Calculated properties

Crystal	Symmetry	Theory	Remark	Energy of mixing from YIr3B2 and YIr3Al2 in the P6/mmm structure [meV/atom]
Y2Ir6Al3B	P-6m2	rSCAN	doubtful: it includes the strain energy of another functional's geometry	65.59